At the PBEsol ΔSCF on r²SCAN geometries level, the complex formed by strontium incorporated on the zirconium sublattice and niobium incorporated on the zirconium sublattice in m-ZrO₂ (charge -1, atom: Sr with 7 O at 2.28 to 2.45 Å, part of the defect) (remark: such values missed their lab check, which had only other elements) shows a core-level Sr 3d binding-energy shift (relative to Sr on Zr's site at charge -2) of 0.26 eV.